{"formula": "VCuAl2", "sg": "P4/mmm", "xc": "DFT (r2SCAN)", "lowest antisite pair formation energy [eV]": 0.78}
{"formula": "stannite Cu2CdSiTe4", "sg": "I-42m", "xc": "r²SCAN+rVV10", "lowest antisite pair formation energy [eV]": 0.32}
{"formula": "AgIn3As2Te2", "sg": "P-4m2", "xc": "r²SCAN+rVV10", "lowest antisite pair formation energy [eV]": 0.69}
{"formula": "ZrZn3", "sg": "P63/mmc", "case": "elements: metals", "xc": "DFT (LDA)", "lowest antisite pair formation energy [eV]": 2.58}
{"formula": "Na2AuBi", "sg": "Cmcm", "xc": "DFT (r2SCAN)", "lowest antisite pair formation energy [eV]": 1.01}
{"formula": "MnNi6As", "sg": "P4/mmm", "xc": "DFT (r2SCAN)", "lowest antisite pair formation energy [eV]": -0.01}
{"formula": "Ca4ZrN4", "sg": "P-1", "xc": "hybrid DFT (HSE06)", "lowest antisite pair formation energy [eV]": 1.51}
{"formula": "Rh2Cd2B", "sg": "Cmcm", "xc": "DFT (r2SCAN)", "remark": "another defect is cheaper", "lowest antisite pair formation energy [eV]": 1.42}
{"formula": "Mn5Fe5Si6", "sg": "Amm2", "xc": "DFT (r2SCAN)", "lowest antisite pair formation energy [eV]": -0.19}
{"formula": "Fe3GaGe2", "sg": "P6/mmm", "xc": "DFT (r2SCAN)", "lowest antisite pair formation energy [eV]": 0.21}
{"formula": "Ag2BeGeSe4", "sg": "I-4", "xc": "hybrid DFT (HSE06)", "lowest antisite pair formation energy [eV]": 0.98}
{"formula": "FeCo3", "sg": "Pm-3m", "xc": "DFT (r2SCAN)", "lowest antisite pair formation energy [eV]": 0.14}